GGA-PBE gives Pb2Cd2SSe3 in Pm an average volume per atom of 25.9 Å^3/atom.